Computed values

TaN (P-62m), Au_Ta defect, lowest-energy inequivalent site by DFT (r2SCAN) => Bader charge of Au -0.09 e, magnetic moment of Au 0 μB, relaxation volume 3.1 Å³, shortest Au-N distance 2.04 Å
HfC (Fm-3m), vacancy-mediated migration of Au, substitutional on the Hf site, paired with V_Hf by DFT (r2SCAN) => Bader charge of Au (in the lowest state) -0.26 e, magnetic moment of Au (in the lowest state) 0 μB, relaxation volume (in the lowest state) -4.7 Å³, shortest Au-C distance (in the lowest state) 2.30 Å
Ti2CN (I41/amd), Au migration by the interstitial mechanism, an ordered alloy by DFT (r2SCAN) => Bader charge of Au (in the lowest state) -0.87 e, magnetic moment of Au (in the lowest state) 0 μB, relaxation volume (in the lowest state) 27.1 Å³, shortest Au-C distance (in the lowest state) 2.31 Å, shortest Au-Ti distance (in the lowest state) 2.40 Å, shortest Au-N distance (in the lowest state) 2.99 Å
Re (P63/mmc), Au_Re defect by DFT (r2SCAN) => Bader charge of Au -0.78 e, magnetic moment of Au 0 μB, relaxation volume 1.3 Å³, shortest Au-Re distance 2.76 Å
interstitial Au atom in organosilicate glass (SiCOH) with a single methyl group per Si, q = 0, average of the lowest-energy sites of the cells by DFT (r2SCAN) (remark: the glass is a bond-switching model) => Bader charge of Au -0.45 e, net spin moment 1 μB
Rh (Fm-3m), cleavage through a sheet of Au on Rh sites in the (111) plane, 4.0 Au per nm² or 1 per 4 primitive cells of the plane, neutral cell, cut between atomic planes 2.19 Å apart, with Au on the relaxed surface after cleaving by DFT (r2SCAN) (remark: r2SCAN probably overstates the clean faces' magnetism) => Bader charge of Au -0.26 e, shortest Au-Rh distance 2.702 Å, height of Au above the outermost host atom 0.28 Å
Au interstitial in a-WSi2, optimized from starting points in the largest free-volume pockets, avg. over sites by DFT (r2SCAN) (remark: a learned potential made the glass) => Bader charge of Au (at the easiest hop's saddle) -1.01 e, Bader volume of Au (at the easiest hop's saddle) 20.5 Å³, magnetic moment of Au (at the easiest hop's saddle) 0 μB, distance from Au to its nearest atom (at the easiest hop's saddle) 2.39 Å